Calculated properties

[r2SCAN+U+rVV10] CsSrMnI6 [P1, triclinic]: distance to the next valence band of its spin = 0.25 eV
[r2SCAN meta-GGA] LiBaCl3 [Pm-3m, cubic]: electron density of states mass = 0.82 m_e, effective density of conduction states at 300 K = 1.9e+19 per cm³, distance to the next conduction band = 0.00 eV, hole mass = 2.0 m_e, hole density of states mass = 7.2 m_e, effective density of valence states at 300 K = 4.9e+20 per cm³
[r2SCAN meta-GGA] Ni3Zn2As [R-3m]: mean Bader basin volume (Ni) = 11.9 Å³, mean Bader basin volume (Zn) = 12.3 Å³, mean Bader basin volume (As) = 14.9 Å³
[r2SCAN meta-GGA] Cs2C3HO3N3·2H2O [Imm2, orthorhombic]: electrons per atom (filled shells, N 2p) = 3.9, band centre from the valence band top (filled shells, N 2p) = -3.65 eV, electrons per atom (filled shells, H 1s) = 0.4, band centre from the valence band top (filled shells, H 1s) = -6.83 eV
[r2SCAN meta-GGA] RbPdH2F8 [P-1]: electron mass within layers = 27 m_e, electron density of states mass = 9.0 m_e, effective density of conduction states at 300 K = 6.8e+20 per cm³, distance to the next conduction band of its spin = 2.45 eV, distance to the conduction bottom of the other spin = 2.29 eV, hole mass = 7.4 m_e
[r2SCAN meta-GGA] Pd4Pt4Cu [I4/mmm, tetragonal]: interband ε2 (0.5 eV) = 138, interband ε2 (0.75 eV) = 81, interband ε2 (1 eV) = 51, interband ε2 (1.25 eV) = 39, interband ε2 (1.5 eV) = 31, interband ε2 (2 eV) = 21
[r2SCAN meta-GGA] Rh2In [Pnma]: resistivity times mean free path along worst axis = 16.2 ×10⁻¹⁶ Ω m²
[r2SCAN+U shifted to the HSE06 gap] GdV2O4 [C2, monoclinic]: refractive index at 589 nm (along a) = 0.42, refractive index at 589 nm (along b) = 1.24, refractive index at 589 nm (perpendicular to the ab plane) = 2.21